Relaxed structures from a DFT study of N on Te's site at the Te core of the 30° Shockley partial in CdTe (F-43m)

They can include metastable forms and reference structures, such as a clean host or a free molecule. Learned potentials proposed many of the starting structures, and made any amorphous part.

The defect in the dipole's cell (Cd288NTe287, charge -1), relaxed in r2SCAN:
576
Lattice="24.8616 -22.7179 1.0841 23.4425 22.7179 -1.3517 0 0 18.5481" pbc="T T T"
Cd 33.18 11.901 -0.669
Te 30.523 10.889 -0.553
Cd 17.088 11.753 -0.554
Te 17.124 14.62 -0.552
Te 19.817 7.056 -0.491
Te 27.887 7.086 -0.457
Cd 22.491 8.001 -0.451
Cd 30.543 8.069 -0.53
Te 22.488 10.848 -0.49
Cd 25.167 11.807 -0.493
Te 25.191 14.646 -0.467
Cd 19.82 15.554 -0.473
Cd 27.876 15.623 -0.515
Cd 27.95 4.255 -0.361
Te 19.886 18.409 -0.39
Te 27.976 18.452 -0.445
Cd 22.59 19.368 -0.372
Te 30.874 -0.51 -0.132
Cd 25.505 0.46 -0.139
Cd 33.482 0.522 -0.134
Cd 17.437 0.358 -0.044
Cd 31.092 -3.352 0.107
Te 36.62 -4.212 0.204
Te 17.743 -8.028 0.339
Cd 36.599 -7.101 0.322
Cd 14.998 -3.282 0.331
Te 12.341 -4.264 0.501
Cd 12.448 -7.042 0.592
Cd 39.332 -3.381 0.607
Te 9.75 -8.018 0.709
Cd 7.262 -3.314 0.752
Te 7.269 -0.472 0.934
Te 39.589 -0.499 0.911
Te 47.585 -0.502 0.855
Cd 44.943 0.471 0.917
Cd 4.636 0.477 1.069
Te 4.89 3.316 1.319
Cd 7.626 4.209 1.314
Cd 39.944 4.405 1.317
Te 7.664 7.074 1.435
Te 39.911 7.207 1.393
Cd 37.231 0.767 1.579
Te 13.126 3.171 1.623
Te 37.246 3.522 1.636
Cd 10.375 7.966 1.555
Cd 34.534 8.144 1.626
Te 34.529 10.947 1.639
Cd 13.071 11.778 1.641
Te 15.766 7.033 1.735
Cd 15.78 4.161 1.786
Te 31.899 7.116 1.786
Cd 18.444 7.973 1.82
Te 18.449 10.835 1.772
Te 26.509 10.866 1.828
Cd 21.132 11.777 1.825
Cd 29.18 11.839 1.769
Te 21.166 14.629 1.844
Te 29.194 14.664 1.802
Te 21.266 3.298 1.938
Cd 31.931 4.298 1.868
Te 23.861 7.078 1.876
Cd 26.529 8.032 1.86
Cd 23.856 15.584 1.855
Te 23.933 18.426 1.931
Cd 26.639 19.391 1.878
Cd 13.61 0.289 1.997
Te 29.308 3.29 1.966
Cd 23.928 4.237 1.97
Te 26.868 -0.496 2.19
Te 34.867 -0.502 2.197
Cd 21.504 0.467 2.177
Cd 29.513 0.464 2.172
Te 18.873 -0.491 2.267
Cd 24.405 -18.447 2.441
Te 24.351 -4.257 2.371
Te 32.49 -4.271 2.441
Cd 18.98 -3.319 2.446
Cd 27.022 -3.333 2.369
Te 21.713 -19.418 2.514
Te 24.469 -15.609 2.53
Cd 27.161 -14.664 2.501
Te 27.174 -11.819 2.526
Cd 29.865 -10.898 2.539
Te 21.766 -8.022 2.537
Te 29.849 -8.045 2.496
Cd 24.438 -7.091 2.483
Cd 35.18 -3.374 2.485
Cd 19.166 -14.607 2.621
Te 35.247 -11.877 2.622
Cd 21.808 -10.848 2.566
Cd 32.536 -7.136 2.55
Te 16.343 -4.281 2.629
Te 19.131 -11.792 2.662
Te 37.947 -8.059 2.656
Cd 16.407 -7.087 2.672
Cd 13.766 -10.827 2.839
Cd 40.646 -7.158 2.849
Te 13.74 -8.023 2.913
Te 40.702 -4.287 2.924
Cd 11.166 -3.312 2.92
Cd 8.436 -7.081 3.036
Cd 43.422 -3.366 3.016
Te 8.467 -4.265 3.122
Te 43.587 -0.512 3.225
Cd 8.6 0.508 3.241
Cd 40.98 0.533 3.235
Te 11.204 -0.504 3.315
Te 3.285 -0.481 3.383
Cd 0.638 0.472 3.443
Te 41.174 3.338 3.623
Te 8.96 3.324 3.661
Cd 38.584 8.139 3.74
Cd 11.726 4.165 3.87
Te 11.705 7.038 3.898
Te 35.899 7.22 3.936
Cd 35.851 4.428 3.97
Te 14.412 10.827 3.975
Cd 33.187 11.884 3.971
Cd 14.401 7.946 4.05
Cd 30.543 8.069 4.107
Te 22.484 10.852 4.15
Te 30.524 10.89 4.085
Cd 17.096 11.762 4.087
Cd 25.162 11.807 4.149
Te 17.131 14.628 4.087
Cd 27.873 15.613 4.129
Te 17.213 3.277 4.15
Te 33.283 3.32 4.195
Cd 19.878 4.218 4.246
Te 19.819 7.069 4.153
Te 27.888 7.087 4.181
Cd 22.494 8.006 4.191
Te 25.186 14.645 4.173
Cd 19.828 15.56 4.165
Te 19.902 18.413 4.245
Te 27.926 18.445 4.207
Te 25.303 3.295 4.301
Cd 27.953 4.257 4.277
Cd 22.613 19.368 4.262
Te 14.912 -0.514 4.507
Te 22.87 -0.485 4.507
Te 30.871 -0.512 4.507
Cd 25.515 0.465 4.5
Cd 33.481 0.516 4.505
Cd 17.527 0.464 4.59
Cd 28.426 -18.458 4.724
Te 28.404 -4.268 4.701
Cd 31.084 -3.354 4.742
Cd 23.003 -3.318 4.699
Te 25.72 -19.409 4.751
Cd 20.425 -18.427 4.84
Te 28.495 -15.61 4.814
Cd 31.201 -14.696 4.84
Cd 25.824 -10.875 4.842
Te 25.796 -8.034 4.806
Cd 28.477 -7.114 4.806
Te 20.348 -4.259 4.772
Te 36.619 -4.213 4.84
Te 20.461 -15.599 4.934
Cd 23.146 -14.644 4.852
Te 23.141 -11.81 4.884
Te 31.216 -11.836 4.86
Cd 33.916 -10.931 4.943
Te 33.915 -8.055 4.877
Cd 20.42 -7.082 4.868
Cd 17.793 -10.849 4.997
Te 17.76 -8.037 4.987
Cd 36.598 -7.103 4.958
Cd 15.013 -3.298 4.965
Te 15.11 -11.772 5.154
Cd 39.331 -3.382 5.242
Cd 12.419 -7.059 5.258
Te 12.367 -4.258 5.328
Te 9.74 -8.025 5.367
Cd 7.18 -3.297 5.46
Te 39.589 -0.499 5.545
Te 47.592 -0.501 5.488
Te 7.265 -0.46 5.575
Cd 44.948 0.469 5.552
Cd 4.629 0.485 5.715
Cd 12.494 0.273 5.825
Te 4.888 3.323 5.959
Cd 7.621 4.231 5.99
Cd 39.947 4.404 5.965
Te 7.665 7.09 6.086
Te 39.914 7.205 6.057
Cd 37.232 0.768 6.212
Te 13.036 3.153 6.187
Cd 10.388 7.943 6.242
Te 37.249 3.522 6.278
Cd 34.536 8.146 6.266
Te 34.532 10.949 6.283
Cd 13.067 11.782 6.282
Cd 15.741 4.061 6.446
Te 15.741 6.965 6.377
Te 31.9 7.118 6.423
Te 18.439 10.813 6.411
Cd 29.181 11.836 6.411
Te 29.19 14.66 6.444
Cd 31.932 4.3 6.507
Te 23.863 7.077 6.514
Cd 18.409 7.945 6.462
Cd 26.531 8.031 6.5
Te 26.509 10.865 6.466
Cd 21.121 11.765 6.468
Te 21.162 14.619 6.484
Cd 23.851 15.579 6.498
Te 21.27 3.295 6.582
Te 29.308 3.291 6.605
Cd 23.931 4.237 6.61
Te 23.93 18.422 6.58
Cd 26.636 19.388 6.556
Te 26.869 -0.496 6.832
Te 34.869 -0.501 6.836
Cd 21.509 0.462 6.813
Cd 29.515 0.465 6.813
Te 18.878 -0.486 6.902
Te 24.36 -4.256 7.034
Cd 27.031 -3.332 7.016
Te 21.714 -19.419 7.147
Cd 24.406 -18.447 7.074
Cd 27.162 -14.664 7.133
Te 29.848 -8.044 7.129
Cd 24.442 -7.091 7.126
Te 32.489 -4.268 7.074
Cd 35.18 -3.373 7.121
Cd 18.967 -3.318 7.084
Te 24.47 -15.609 7.161
Te 27.173 -11.819 7.158
Cd 29.864 -10.898 7.173
Cd 21.811 -10.849 7.211
Te 21.77 -8.023 7.192
Cd 32.534 -7.132 7.181
Cd 19.166 -14.604 7.264
Te 35.25 -11.891 7.273
Te 19.133 -11.789 7.315
Te 37.946 -8.056 7.293
Cd 16.412 -7.076 7.309
Te 16.334 -4.274 7.288
Cd 13.769 -10.821 7.493
Cd 40.645 -7.157 7.486
Te 13.745 -8.017 7.567
Te 40.703 -4.286 7.558
Cd 43.424 -3.367 7.646
Cd 8.431 -7.083 7.713
Cd 11.119 -3.239 7.733
Te 8.448 -4.267 7.783
Te 43.59 -0.515 7.859
Cd 8.655 0.403 7.901
Cd 40.981 0.524 7.87
Te 3.282 -0.483 8.026
Cd 0.636 0.472 8.082
Te 11.247 -0.489 8.165
Te 8.933 3.266 8.309
Te 41.182 3.328 8.261
Cd 38.578 8.177 8.391
Cd 11.71 3.997 8.537
Cd 35.854 4.439 8.61
Te 11.712 6.928 8.553
Te 35.9 7.232 8.579
Te 14.403 10.806 8.608
Cd 33.185 11.901 8.611
Cd 14.379 7.923 8.676
Cd 30.545 8.07 8.746
Te 30.527 10.89 8.724
Cd 17.086 11.75 8.723
Te 17.124 14.617 8.723
Te 17.191 3.213 8.795
Te 33.287 3.327 8.834
Te 19.811 7.05 8.785
Te 27.889 7.087 8.82
Cd 22.486 7.997 8.827
Te 22.484 10.845 8.787
Cd 25.164 11.805 8.789
Te 25.19 14.644 8.813
Cd 19.819 15.553 8.801
Cd 27.876 15.619 8.775
Te 25.302 3.293 8.941
Cd 19.838 4.193 8.875
Cd 27.952 4.257 8.916
Te 19.888 18.407 8.881
Te 27.965 18.449 8.864
Cd 22.592 19.367 8.898
Te 14.852 -0.596 8.98
Te 30.877 -0.509 9.145
Cd 25.508 0.462 9.14
Cd 33.485 0.523 9.143
Te 22.861 -0.486 9.15
Cd 17.423 0.349 9.232
Te 28.416 -4.27 9.342
Cd 22.973 -3.321 9.347
Te 25.715 -19.408 9.387
Cd 28.419 -18.456 9.365
Te 25.804 -8.037 9.445
Cd 28.483 -7.116 9.445
Te 20.312 -4.246 9.434
Cd 31.093 -3.351 9.381
Cd 20.431 -18.43 9.476
Te 28.488 -15.608 9.451
Cd 31.19 -14.686 9.486
Cd 23.154 -14.649 9.488
Te 23.151 -11.816 9.521
Te 31.212 -11.827 9.498
Cd 25.832 -10.877 9.48
Te 33.912 -8.043 9.512
Cd 20.407 -7.068 9.512
Te 36.62 -4.211 9.476
Te 20.469 -15.603 9.57
Cd 33.909 -10.913 9.571
Cd 17.782 -10.831 9.641
Te 17.747 -8.02 9.638
Cd 36.599 -7.1 9.596
Cd 15.016 -3.291 9.685
Te 15.095 -11.733 9.827
Cd 12.456 -7.037 9.932
Cd 39.332 -3.382 9.878
Te 9.758 -8.016 10.02
Te 12.362 -4.255 10.095
Te 47.587 -0.502 10.124
Cd 7.242 -3.298 10.167
Te 7.247 -0.462 10.239
Te 39.589 -0.5 10.182
Cd 44.945 0.469 10.188
Cd 4.615 0.482 10.364
Te 4.878 3.321 10.6
Cd 7.61 4.221 10.622
Cd 39.95 4.398 10.596
Te 7.659 7.084 10.72
Te 39.922 7.198 10.682
Cd 10.375 7.963 10.827
Cd 37.233 0.767 10.854
Te 13.105 3.11 10.898
Te 37.25 3.521 10.913
Cd 34.54 8.171 10.906
Te 34.539 10.975 10.922
Cd 13.069 11.776 10.915
Te 15.756 7.003 11.01
Te 18.441 10.82 11.047
Cd 15.751 4.124 11.066
Cd 31.935 4.312 11.145
Te 31.907 7.131 11.063
Cd 18.43 7.955 11.097
Cd 26.528 8.031 11.138
Te 26.515 10.865 11.105
Cd 21.124 11.767 11.102
Cd 29.189 11.84 11.053
Te 21.158 14.619 11.119
Te 29.201 14.664 11.084
Cd 23.846 15.578 11.132
Te 21.256 3.289 11.212
Te 29.313 3.297 11.242
Cd 23.918 4.232 11.246
Te 23.859 7.074 11.151
Te 23.912 18.421 11.211
Cd 26.613 19.389 11.174
Cd 13.571 0.204 11.301
Cd 29.517 0.471 11.448
Te 18.857 -0.505 11.54
Te 26.873 -0.493 11.467
Te 34.869 -0.501 11.474
Cd 21.487 0.457 11.453
Cd 27.034 -3.33 11.649
Cd 24.407 -18.448 11.714
Te 24.366 -4.258 11.663
Te 32.492 -4.27 11.715
Te 21.715 -19.419 11.787
Te 24.472 -15.61 11.801
Cd 27.164 -14.665 11.775
Te 27.176 -11.82 11.799
Cd 29.867 -10.899 11.817
Cd 21.814 -10.85 11.842
Te 21.773 -8.025 11.823
Te 29.851 -8.046 11.771
Cd 24.442 -7.093 11.761
Cd 32.537 -7.135 11.824
Cd 35.182 -3.373 11.759
Cd 18.901 -3.334 11.761
Cd 19.172 -14.604 11.897
Te 35.245 -11.879 11.895
Te 19.139 -11.791 11.944
Te 37.946 -8.061 11.929
Cd 16.362 -7.051 11.941
Te 16.262 -4.257 12.034
Cd 40.644 -7.16 12.122
Cd 13.75 -10.717 12.162
Te 40.7 -4.288 12.196
Te 13.695 -7.918 12.309
Cd 43.42 -3.368 12.286
Cd 8.437 -7.065 12.371
Te 8.558 -4.258 12.463
Te 43.589 -0.516 12.496
Cd 40.981 0.524 12.508
Cd 8.619 0.451 12.556
Te 11.193 -0.609 12.657
Te 3.265 -0.483 12.67
Cd 0.624 0.475 12.721
Cd 11.363 -3.485 12.776
Te 8.962 3.286 12.935
Te 41.18 3.328 12.898
Cd 38.583 8.158 13.013
Cd 11.718 4.149 13.129
Cd 35.853 4.436 13.243
Te 11.702 7.026 13.168
Te 35.902 7.228 13.21
Te 14.407 10.817 13.247
Cd 33.234 12 13.244
Cd 14.397 7.935 13.321
Te 17.184 3.211 13.421
Te 19.805 7.039 13.426
Cd 30.561 8.111 13.38
Te 22.477 10.837 13.423
Te 30.574 10.936 13.358
Cd 17.091 11.756 13.36
Cd 25.156 11.796 13.423
Te 17.125 14.622 13.36
Te 25.177 14.635 13.447
Cd 19.821 15.555 13.439
Cd 27.863 15.604 13.406
Te 33.286 3.326 13.469
Cd 19.842 4.18 13.517
Te 27.907 7.106 13.454
Cd 22.479 7.989 13.464
Te 19.888 18.409 13.52
Te 27.911 18.433 13.487
Cd 22.593 19.368 13.538
Te 25.308 3.301 13.573
Cd 27.957 4.273 13.55
Te 14.861 -0.662 13.79
Te 22.868 -0.485 13.778
Te 30.875 -0.508 13.781
Cd 25.513 0.47 13.772
Cd 33.484 0.522 13.779
Cd 17.448 0.376 13.859
Te 25.716 -19.407 14.028
Cd 28.422 -18.456 14.01
Te 20.338 -4.264 14.049
Te 28.414 -4.267 13.979
Cd 22.989 -3.317 13.975
Cd 31.091 -3.35 14.017
Cd 20.429 -18.43 14.113
Te 28.493 -15.609 14.092
Cd 31.201 -14.7 14.131
Cd 23.152 -14.647 14.125
Te 31.216 -11.839 14.139
Cd 25.829 -10.876 14.117
Te 25.803 -8.036 14.082
Cd 20.4 -7.087 14.144
Cd 28.481 -7.113 14.081
Te 36.619 -4.214 14.114
Te 20.468 -15.603 14.206
Te 23.149 -11.814 14.159
Cd 33.915 -10.932 14.215
Te 33.914 -8.057 14.151
Cd 36.597 -7.104 14.232
Cd 17.794 -10.826 14.27
Te 17.742 -8.023 14.259
Cd 14.45 -3.481 14.302
Te 15.113 -11.755 14.426
N 12.416 -4.257 14.532
Cd 39.33 -3.383 14.516
Te 9.868 -7.911 14.647
Cd 12.416 -6.415 14.561
Cd 7.177 -3.355 14.767
Te 39.588 -0.501 14.819
Te 47.584 -0.502 14.766
Cd 44.941 0.469 14.827
Te 7.233 -0.5 14.857
Cd 4.621 0.487 14.996
Cd 12.521 0.338 15.089
Te 4.896 3.321 15.237
Cd 39.949 4.398 15.233
Cd 7.646 4.192 15.278
Te 39.92 7.199 15.316
Te 7.669 7.06 15.366
Cd 37.233 0.767 15.492
Te 13.042 3.178 15.461
Te 37.25 3.521 15.549
Cd 10.383 7.939 15.508
Cd 34.537 8.165 15.532
Te 34.531 10.969 15.549
Te 15.743 6.961 15.648
Cd 13.064 11.779 15.552
Cd 15.756 4.058 15.717
Te 31.904 7.129 15.694
Cd 18.41 7.942 15.733
Te 18.437 10.809 15.683
Te 26.517 10.866 15.736
Cd 21.119 11.762 15.739
Cd 29.191 11.842 15.674
Te 29.201 14.665 15.712
Te 21.265 3.288 15.85
Cd 31.932 4.311 15.777
Te 23.864 7.075 15.785
Cd 26.531 8.033 15.769
Te 21.156 14.615 15.757
Cd 23.845 15.575 15.769
Cd 26.61 19.385 15.819
Te 29.31 3.296 15.876
Cd 23.925 4.234 15.88
Te 23.911 18.419 15.852
Te 26.869 -0.493 16.103
Te 34.869 -0.502 16.11
Cd 21.495 0.454 16.08
Cd 29.514 0.47 16.084
Te 18.862 -0.491 16.168
Te 24.364 -4.257 16.299
Cd 11.452 -3.394 16.295
Cd 18.864 -3.323 16.304
Cd 27.033 -3.329 16.287
Te 21.712 -19.42 16.424
Cd 24.403 -18.447 16.351
Te 24.469 -15.609 16.439
Cd 27.16 -14.664 16.411
Te 27.175 -11.819 16.435
Cd 29.864 -10.897 16.45
Te 29.85 -8.044 16.405
Cd 24.441 -7.092 16.397
Te 32.492 -4.269 16.35
Cd 35.182 -3.374 16.396
Cd 19.171 -14.605 16.533
Te 35.247 -11.895 16.545
Cd 21.815 -10.851 16.483
Te 21.772 -8.026 16.459
Cd 32.536 -7.133 16.456
Te 16.224 -4.276 16.471
Te 19.139 -11.792 16.579
Te 37.944 -8.059 16.567
Cd 16.368 -7.069 16.585
Cd 13.738 -10.727 16.711
Te 13.674 -7.922 16.721
Cd 40.643 -7.159 16.76
Te 40.699 -4.287 16.834
Cd 8.425 -7.039 16.931
Cd 43.419 -3.367 16.924
Te 8.622 -4.247 16.994
Te 43.587 -0.515 17.136
Cd 8.732 0.31 17.132
Cd 40.979 0.524 17.146
Te 11.271 -0.746 17.298
Te 3.269 -0.486 17.301
Cd 0.628 0.475 17.359
Te 41.179 3.328 17.535
Te 8.969 3.194 17.581
Cd 38.575 8.178 17.635
Cd 11.712 4.02 17.807
Te 11.713 6.942 17.824
Te 35.899 7.23 17.841
Cd 35.852 4.438 17.878
Cd 14.383 7.929 17.944
Te 14.404 10.811 17.879
Te 17.204 3.223 18.07
Te 33.285 3.326 18.102
Cd 19.852 4.201 18.147
Te 14.861 -0.565 18.245
Te 25.301 3.291 18.21
Te 22.857 -0.487 18.417
Cd 28.422 -18.459 18.637
Te 28.414 -4.269 18.615
Te 20.29 -4.246 18.638
Cd 22.955 -3.323 18.596
Te 25.715 -19.407 18.663
Te 28.489 -15.61 18.727
Te 25.803 -8.036 18.718
Cd 28.482 -7.115 18.718
Cd 20.428 -18.43 18.751
Te 20.467 -15.603 18.844
Cd 31.192 -14.691 18.753
Cd 23.151 -14.649 18.764
Te 23.15 -11.816 18.797
Te 31.213 -11.832 18.771
Cd 25.831 -10.876 18.755
Cd 33.909 -10.915 18.845
Te 33.913 -8.045 18.786
Cd 20.401 -7.067 18.77
Cd 17.782 -10.84 18.9
Te 15.087 -11.73 19.022
